Calculated properties

crystal & space group & system & functional & result \\
\hline
BaPtZn4 & Pmma & neutral Zn vacancy (site 2 of 3), 24-atom cell, from the pure elements & PET-MAD-S 1.6 (machine-learned potential) & energy of formation 0.43 eV \\
Ti$_3$TaAl$_4$ & C2/m & - & rev-vdW-DF2 & DOS within ~0.4 eV of E$_F$ 0.769 states/eV per atom \\
Ba$_2$Sr$_2$IrS$_6$ & R32 & - & LAK & 589 nm reflectivity 18.48 %; real refractive index (589 nm) 2.507; k at 589 nm 0.057; real refractive index (193 nm) 2.133; k at 193 nm 1.315 \\
Fe3As & P63/mmc & (0001) surface, 6.3 Å film & LDA+SOC & DOS within ~0.2 eV of E$_F$ 1.036 states/eV per atom; maximum local spin moment 2.386 μ_B; largest absolute orbital contribution to an atom's magnetic moment 0.079 μ_B \\